DFT results

β-LiSn (#141), neutral tin vacancy (site 2 of 2), 24-atom supercell by HSEsol → N(E) within ~0.4 eV of E_F 0.235 states/eV per atom
Y4CoIrPd (#10) by DFT-PBEsol → N(E) within ~0.4 eV of E_F 0.581 states/eV per atom, E_mix (ref. Y4Ir2Pd and Y4Co2Pd, both R-3m) 3.343 meV per atom
CaFeNiSi2 (#119) by DFT-r2SCAN → N(E) within ~0.4 eV of E_F 0.488 states/eV per atom
Nb2W5Mo5 (#12), neutral niobium vacancy, 36-atom supercell by DFT-r2SCAN → N(E) within ~0.4 eV of E_F 0.522 states/eV per atom
Ta6W5Co (#71) by mTASK → N(E) within ~0.4 eV of E_F 0.556 states/eV per atom
β-WB (Cmcm) by DFT-HSE06 → N(E) within ~0.4 eV of E_F 0.312 states/eV per atom
Sc2C (#164), silver-for-scandium substitution, doped with 25% silver by r2SCAN+SOC → N(E) within ~0.4 eV of E_F 0.628 states/eV per atom
Sc3Zr (#187), niobium-for-zirconium substitution, 1/9 substitution by vdW-DF2 → N(E) within ~0.4 eV of E_F 1.648 states/eV per atom
Ca2PdAu3Ga4 (#21) by DFT-r2SCAN → N(E) within ~0.4 eV of E_F 0.392 states/eV per atom
Ir3PtNi4Si8 (Pm) by HISS → N(E) within ~0.4 eV of E_F 0.161 states/eV per atom
CuAl2-type Fe2B, oxygen-for-boron substitution, doped with 25% oxygen by HSEsol → N(E) within ~0.4 eV of E_F 0.295 states/eV per atom, spin polarization ratio near the Fermi energy -45.07 %, cell spin magnetic moment 22.97 μB, largest single-site spin moment (m_max) 3.021 μB
Ti2Ir6B (Fm-3m) by HISS → N(E) within ~0.4 eV of E_F 0.255 states/eV per atom
Cr6AlP (#200) by DFT-r2SCAN → N(E) within ~0.4 eV of E_F 0.652 states/eV per atom
CsCuAs (#12), neutral copper antisite on the arsenic site, 36-atom supercell by r2SCAN+SOC → N(E) within ~0.4 eV of E_F 0.555 states/eV per atom
TaNbGe (#62) by DFT-PBEsol → N(E) within ~0.4 eV of E_F 0.396 states/eV per atom
NbPt2 (#71), lead-for-platinum substitution, 1/18 substitution by DFT-PBEsol → N(E) within ~0.4 eV of E_F 0.522 states/eV per atom
Ba2Pt4Ga3Sb (#21), silver-for-platinum substitution (site 1 of 3), 1/12 substitution by DFT-r2SCAN → N(E) within ~0.4 eV of E_F 0.382 states/eV per atom
Hf3Zr4TiN8 (#8), neutral nitrogen self-interstitial, 48-atom supercell by DFT (LDA) → N(E) within ~0.4 eV of E_F 0.315 states/eV per atom
La2Pd4Sb3As (#115) by BEEF-vdW → N(E) within ~0.4 eV of E_F 0.421 states/eV per atom
W2N3 (#8) by HSE12s (remark: doubtful: the average over energy may be far from the value at the Fermi level itself, and can even change the other way) → N(E) within ~0.4 eV of E_F 0.045 states/eV per atom
Sr2Mg3Ag2 (#12), gold-for-magnesium substitution (next to 4 Ag and 2 Mg), 1/12 substitution by DFT-PBEsol → N(E) within ~0.4 eV of E_F 0.532 states/eV per atom
hexagonal MnCoGe (P63/mmc), Fe substituting for Mn, 8.33% Fe by DFT-r2SCAN → N(E) within ~0.4 eV of E_F 0.485 states/eV per atom, spin polarization ratio near the Fermi energy -12.94 %, cell spin magnetic moment 51.23 μB, largest single-site spin moment (m_max) 3.666 μB
IrZn15 (#187), cadmium-for-zinc substitution (site 1 of 5), 1/45 substitution by r2SCAN+SOC → N(E) within ~0.4 eV of E_F 0.223 states/eV per atom
Zr4C2NO (#166), neutral oxygen vacancy, 32-atom supercell by OFR2 → N(E) within ~0.4 eV of E_F 0.311 states/eV per atom